DFT results

We ran r2SCAN on CaN₂V (R3̄m, no. 166) and found that its shear modulus is 134 GPa and its Young's modulus is 328 GPa.

When BeGa2O4 (Fd-3m) is calculated with r2SCAN, the shear modulus is 128 GPa and the Young's modulus is 319 GPa.

We ran PBEsol on AlGa₃Ge₄Li₄ (P4̄m2, no. 115) and found that its shear modulus is 47.9 GPa and its Young's modulus is 112 GPa.

We ran r2SCAN on RuOs2O6 (Pnnm) and found that its shear modulus is 109 GPa and its Young's modulus is 290 GPa.

We ran r2SCAN on rock-salt NTi and found that its shear modulus is 202.3 GPa and its Young's modulus is 495 GPa. Experimentally, it has a shear modulus of 210 GPa (polycrystal, 298 K) and a Young's modulus of 440 GPa.

We ran r2SCAN on C₂CoPa₂ (I4/mmm, no. 139) and found that its shear modulus is 56 GPa and its Young's modulus is 149 GPa.

We ran r2SCAN on Cu2MoO5 (C2/m) and found that its shear modulus is 21 GPa and its Young's modulus is 57 GPa.

We ran r2SCAN on Na4Mg4Pb3 (C2/m) and found that its shear modulus is 20 GPa and its Young's modulus is 48 GPa.

We ran r2SCAN on BaLa₂SnTe₂ (P3̄m1, no. 164) and found that its shear modulus is 25 GPa and its Young's modulus is 63 GPa.

When Ba₂CrKNaO₁₂Ru₂Ta (Cmme, no. 67) is calculated with r2SCAN, the shear modulus is 113 GPa and the Young's modulus is 280 GPa.

We ran r2SCAN on Mn₅NiSi₆ (P3, no. 143) and found that its shear modulus is 105 GPa and its Young's modulus is 267 GPa.

We ran r2SCAN on Be₂CN₂O (Pmc2₁, no. 26) and found that its shear modulus is 114 GPa and its Young's modulus is 291 GPa.

We ran r2SCAN on Mn2CoAl3 (C2/m) and found that its shear modulus is 80 GPa and its Young's modulus is 196 GPa.

We ran r2SCAN on CoFe₆Pt (R3̄m, no. 166) and found that its shear modulus is 92 GPa and its Young's modulus is 238 GPa.

When C₅Re₃W₂ (P6̄m2, no. 187) is calculated with r2SCAN, the shear modulus is 284 GPa and the Young's modulus is 696 GPa.

We ran r2SCAN on Fe₇Nb₂Ti₃ (P3̄m1, no. 164) and found that its shear modulus is 79 GPa and its Young's modulus is 202 GPa.